HSE06 on HSE06+D3(BJ) geometries run on HfO2 (amorphous) on WS2 (monolayer), S atom (bonded to 3 W at 2.39 to 2.40 Å; 1.6 Å into the monolayer WS2 from the interface) in a stack (remark: one small model of the interface) finished: ground-state intrinsic atomic orbital charge q_IAO of S = -0.21 e
hybrid DFT (HSE06) run on nitrogen-containing SiO2 on the (001) surface of silicon, added S atom (bonded to 2 Si at 2.10 Å with an angle of 108°; 2.1 Å into the amorphous SiO2 from the interface) at an N dangling bond (backed by two Si) with S in place of the N (charge 0; 2.1 Å into the amorphous SiO2 from the interface) in a stack (remark: one small model of the interface) finished: ground-state intrinsic atomic orbital charge q_IAO of S = -0.45 e
HSE06 on HSE06+D3(BJ) geometries run on SiO2 (amorphous) on MoS2 (monolayer), S atom (bonded to 1 O at 1.57 Å and 3 Mo at 2.36 to 2.38 Å; 1.6 Å from the defect's centre; 1.2 Å into the monolayer MoS2 from the interface) at an O dangling bond (backed by one Si) (charge +1; 0.3 Å into the amorphous SiO2 from the interface) in a stack (remark: one small model of the interface; atoms move off their sites) finished: ground-state intrinsic atomic orbital charge q_IAO of S = 0.56 e